- BaZrGe<sub>3</sub>O<sub>9</sub> in P-6c2, No. 188: r2SCAN meta-GGA ordinary index of refraction n<sub>o</sub> (E ⊥ c) 1.753, refractive index for light polarized along the c axis 1.781
- As<sub>2</sub>S<sub>5</sub> in Fdd2, No. 43: r²SCAN and r²SCAN+rVV10 refractive index for light polarized along the a axis 2.250, refractive index for light polarized along the b axis 2.648, refractive index for light polarized along the c axis 2.026; vs experiment: As2S5 (amorphous): refractive index 2.2 (at 633 nm)
- Cd2Zn2TeSe3 in C2: r²SCAN and r²SCAN+rVV10 refractive index for light polarized along the a axis 2.602, refractive index for light polarized along the b axis 2.622, refractive index for light polarized at θ = 1° from z and φ = 0° from x 2.632
- Li<sub>10</sub>N<sub>3</sub>Br in P-6m2, No. 187: r2SCAN meta-GGA ordinary index of refraction n<sub>o</sub> (E ⊥ c) 2.127, refractive index for light polarized along the c axis 2.101
- ZnGaPS in R3m, No. 160: r2SCAN meta-GGA ordinary index of refraction n<sub>o</sub> (E ⊥ c) 2.711, refractive index for light polarized along the c axis 2.653
- HgBeTe2 in P-4m2, No. 115: r²SCAN and r²SCAN+rVV10 ordinary index of refraction n<sub>o</sub> (E ⊥ c) 3.069, refractive index for light polarized along the c axis 3.134
- BaBi(SeO<sub>3</sub>)<sub>2</sub>Cl in Cmc2<sub>1</sub>, No. 36: r2SCAN meta-GGA refractive index for light polarized along the a axis 2.078, refractive index for light polarized along the b axis 1.945, refractive index for light polarized along the c axis 1.965
- Sr2CaP4 in Fdd2: r²SCAN and r²SCAN+rVV10 refractive index for light polarized along the a axis 3.082, refractive index for light polarized along the b axis 2.879, refractive index for light polarized along the c axis 2.797
- Al2Se3 in Cc: r2SCAN meta-GGA refractive index for light polarized at θ = 59° from z and φ = 0° from x 2.334, refractive index for light polarized along the b axis 2.335, refractive index for light polarized at θ = 31° from z and φ = 180° from x 2.367
- Ga(NH<sub>3</sub>)F<sub>3</sub> in Aem2, No. 39: r²SCAN and r²SCAN+rVV10 refractive index for light polarized along the a axis 1.507, refractive index for light polarized along the b axis 1.514, refractive index for light polarized along the c axis 1.515
- ZnInAlSe<sub>4</sub> in I-4, No. 82: r2SCAN meta-GGA ordinary index of refraction n<sub>o</sub> (E ⊥ c) 2.498, refractive index for light polarized along the c axis 2.493
- Ag2CdSnS4 in Pc: r²SCAN and r²SCAN+rVV10 refractive index for light polarized along the b axis 2.554, refractive index for light polarized along z 2.558, refractive index for light polarized along the a axis 2.595
- Sr<sub>6</sub>Y<sub>2</sub>Al<sub>4</sub>O<sub>15</sub> in C2, No. 5: r2SCAN meta-GGA refractive index for light polarized along the b axis 1.798, refractive index for light polarized at θ = 35° from z and φ = 0° from x 1.809, refractive index for light polarized at θ = 55° from z and φ = 180° from x 1.817
- WMo2S6 in P3m1: r²SCAN and r²SCAN+rVV10 ordinary index of refraction n<sub>o</sub> (E ⊥ c) 3.709, refractive index for light polarized along the c axis 2.227
- ordered Cd<sub>0.75</sub>Zn<sub>0.25</sub>Te in I-42m, No. 121: r2SCAN meta-GGA ordinary index of refraction n<sub>o</sub> (E ⊥ c) 2.760, refractive index for light polarized along the c axis 2.750
- ordered Mg<sub>0.2</sub>Cd<sub>0.8</sub>S in I-4, No. 82: r2SCAN meta-GGA ordinary index of refraction n<sub>o</sub> (E ⊥ c) 2.244, refractive index for light polarized along the c axis 2.244
- Mg4CdS5 in I-4m2: r2SCAN meta-GGA ordinary index of refraction n<sub>o</sub> (E ⊥ c) 2.016, refractive index for light polarized along the c axis 2.008
- Ca<sub>2</sub>CdAs<sub>2</sub> in Cmc2<sub>1</sub>, No. 36: r²SCAN and r²SCAN+rVV10 refractive index for light polarized along the a axis 3.037, refractive index for light polarized along the b axis 3.082, refractive index for light polarized along the c axis 2.990
- hexagonal CrSi<sub>2</sub>: r2SCAN meta-GGA ordinary index of refraction n<sub>o</sub> (E ⊥ c) 5.321, refractive index for light polarized along the c axis 4.875; vs experiment: CrSi2 (P6222): refractive index 2.458 (at 400 nm, polycrystalline film), refractive index 5.462 (at 1549.8 nm, polycrystalline film)
- InTaO<sub>4</sub> in Pnc2, No. 30: r2SCAN meta-GGA refractive index for light polarized along the a axis 2.162, refractive index for light polarized along the b axis 2.162, refractive index for light polarized along the c axis 2.084
- MgZn<sub>2</sub>WO<sub>6</sub> in R3, No. 146: r2SCAN meta-GGA ordinary index of refraction n<sub>o</sub> (E ⊥ c) 2.160, refractive index for light polarized along the c axis 2.137
- ZnSc<sub>2</sub>GeO<sub>6</sub> in R3, No. 146: r2SCAN meta-GGA ordinary index of refraction n<sub>o</sub> (E ⊥ c) 2.084, refractive index for light polarized along the c axis 2.036
- Pb2(BO3)Br in P321: r2SCAN meta-GGA ordinary index of refraction n<sub>o</sub> (E ⊥ c) 2.001, refractive index for light polarized along the c axis 1.995
- HgAsP in R3m, No. 160: r2SCAN meta-GGA ordinary index of refraction n<sub>o</sub> (E ⊥ c) 3.841, refractive index for light polarized along the c axis 3.247
- ordered Hf<sub>0.5</sub>Ti<sub>0.5</sub>O<sub>2</sub> in P1, No. 1: r2SCAN meta-GGA refractive index for light polarized at θ = 88° from z and φ = 91° from x 2.224, refractive index for light polarized at θ = 16° from z and φ = −172° from x 2.351, refractive index for light polarized at θ = 74° from z and φ = 0° from x 2.369
- AgCd<sub>2</sub>AlS<sub>4</sub> in I-42m, No. 121: r2SCAN meta-GGA ordinary index of refraction n<sub>o</sub> (E ⊥ c) 2.325, refractive index for light polarized along the c axis 2.286
- B<sub>4</sub>C in Cm, No. 8: r2SCAN meta-GGA refractive index for light polarized at θ = 21° from z and φ = 0° from x 2.579, refractive index for light polarized along the b axis 2.611, refractive index for light polarized at θ = 69° from z and φ = 180° from x 2.619; vs experiment: B4C (R-3m): refractive index 3.19 (at 18500 nm)
- MgGaAlTeSe3 in P1: r2SCAN meta-GGA refractive index for light polarized at θ = 85° from z and φ = 52° from x 2.401, refractive index for light polarized at θ = 74° from z and φ = −39° from x 2.415, refractive index for light polarized at θ = 17° from z and φ = 158° from x 2.466
- Ca2Nb2O7 in P21: r2SCAN meta-GGA refractive index for light polarized at θ = 1° from z and φ = 0° from x 2.046, refractive index for light polarized along the b axis 2.127, refractive index for light polarized along the a axis 2.165; vs experiment: refractive index 2.17 (single crystal, greatest principal value)
- Mg2Cd3Se5 in I-4m2: r2SCAN meta-GGA ordinary index of refraction n<sub>o</sub> (E ⊥ c) 2.331, refractive index for light polarized along the c axis 2.315
- As<sub>2</sub>SO<sub>6</sub> in P2<sub>1</sub>2<sub>1</sub>2, No. 18: r2SCAN meta-GGA refractive index for light polarized along the a axis 1.826, refractive index for light polarized along the b axis 1.893, refractive index for light polarized along the c axis 1.706
- ZnO in P3m1, No. 156: r2SCAN meta-GGA ordinary index of refraction n<sub>o</sub> (E ⊥ c) 2.109, refractive index for light polarized along the c axis 2.114; vs experiment: ZnO (wurtzite, P63mc): refractive index 2 (single crystal, at 600 nm, in the basal plane); ZnO (zincite, P63mc): refractive index 2.02 (at 589 nm, along c)